Calculated properties

Y8GeSb3Te4 (R-3m)
functional: r²SCAN+rVV10
shear modulus G: 40.7 GPa
modulus of elasticity in tension: 101 GPa
Poisson's ratio: 0.24
crystal density: 5.97 g/cm³
bulk modulus B: 66.2 GPa
A<sub>U</sub>: 1.1